| crystal | symmetry | system | method | remark | result |
|---|---|---|---|---|---|
| bixbyite diindium trioxide | #206 | Te substituting for O, total magnetization (μB): 1 for q = +3, 0 for q = +2, metastable minimum for q = +2 | DFT-HSE06 | it has rearranged away from the named sites; one charge is never the lowest (negative U); such energies were too low in their lab check | vertical photoionization energy (electron release from charge +2) 1.99 eV |
| 4H-SiC | P63mc | Ge on Si's site next to S on C's site, on the hexagonal site of C and the hexagonal site of Si, net spin 0 μB at charge +2 and 1 μB at charge +1 | DD-r²SCAN | the pair isn't bound at some charges; such values missed their lab check | vertical photoionization energy (electron release from charge +1) 1.56 eV; vertical emission energy if radiative (hole capture at charge +1) 1.95 eV |
| beta-gallium sesquioxide | - | Ca substituting for Ga, Ga site with O coordination number 6 and average bond distance 2.00 Å, supercell moment 1 μB for charge 0, 0 μB for charge -1 | DFT-HSE06 | the host also self-traps holes; such energies were too low in their lab check | vertical photoionization energy (hole release from charge 0) 2.08 eV |
| Si (elemental silicon) | - | complex of substitutional Pt and substitutional As, total magnetic moment 1 μB for q = 0 and 2 μB for q = -1 | DFT-HSE06 | the spin is unsure; such energies were too low in their lab check | vertical photoionization energy (electron release from charge -1) 0.26 eV; vertical emission energy if radiative (hole capture at charge -1) 0.88 eV; vertical photoionization energy (hole release from charge 0) 1.13 eV |
| HfZrO4 (hafnium zirconate) | #7 | N in an interstitial position, total magnetization (μB): 1 for q = +4, 0 for q = +3, metastable minimum for q = +3 | HISS | one charge is never the lowest (negative U); an unsure charge correction; the host also self-traps holes; such values missed their lab check | vertical photoionization energy (hole release from charge +4) 3.22 eV |
| diamond-cubic Ge | Fd-3m | Bi on Ge's site next to interstitial O, net spin 1 μB at charge 0 and 0 μB at charge -1 | DFT-HSE06 | one charge is never the lowest (negative U); the pair isn't bound at some charges; such energies were too low in their lab check | vertical photoionization energy (electron release from charge -1) 0.67 eV; vertical emission energy if radiative (hole capture at charge -1) 0.12 eV; vertical photoionization energy (hole release from charge 0) 0.76 eV |
| β-trisilicon tetranitride | - | complex of a N-site vacancy and O substituting for N, N sites: CN = 3 to Si, d_avg = 1.73 Å, and CN = 3 to Si, d_avg = 1.74 Å, M = 0 μB (q = -2), 1 μB (q = -3) | DFT-r2SCAN | such energies were too low in their lab check | vertical photoionization energy (electron release from charge -3) 1.58 eV; vertical emission energy if radiative (hole capture at charge -3) 3.41 eV |
| α-Al2O3 | R-3c | La on Al's site next to a vacancy of O, net spin 1 μB at charge -1 and 0 μB at charge -2 | DFT-HSE06 | the spin is unsure; such energies were too low in their lab check | vertical photoionization energy (electron release from charge -2) 1.37 eV; vertical emission energy if radiative (hole capture at charge -2) 6.75 eV |
| alpha-quartz silicon(IV) oxide | #154 | complex of a Si-site vacancy and Zr substituting for Si, total magnetization (μB): 0 for q = -2, 1 for q = -3, metastable minimum for q = -2 | DFT-HSE06 | it has rearranged away from the named sites; the same atoms are lower as another defect; a lower electronic state was found; one charge is never the lowest (negative U); an unsure charge correction; such energies were too low in their lab check | vertical photoionization energy (electron release from charge -3) 5.63 eV; vertical emission energy if radiative (hole capture at charge -3) 2.19 eV |
| AlN (aluminium nitride) | - | S substituting for N, total magnetic moment 0 μB for q = +1 and 1 μB for q = 0 | DFT-r2SCAN | such energies were too low in their lab check | vertical photoionization energy (electron release from charge 0) 1.65 eV; vertical emission energy if radiative (hole capture at charge 0) 3.26 eV |
| monoclinic HfO2 | P21/c | vacancy of Hf next to a vacancy of O, on the O site with 3 Hf neighbours at a mean 2.08 Å, net spin 0 μB at charge -2 and 1 μB at charge -3, in a metastable form at charge -2 | DFT-HSE06 | such energies were too low in their lab check | vertical photoionization energy (electron release from charge -3) 1.94 eV |
| monoclinic zirconium(IV) oxide | - | As substituting for O, oxygen site having 4 zirconium neighbours, mean distance 2.21 Å, excess of spin-up over spin-down worth 0 μB at charge +3 and 1 μB at charge +2, charge +2 relaxed to a metastable form | DFT-r2SCAN | it has rearranged away from the named sites; one charge is never the lowest (negative U); such energies were too low in their lab check | vertical photoionization energy (electron release from charge +2) 1.33 eV |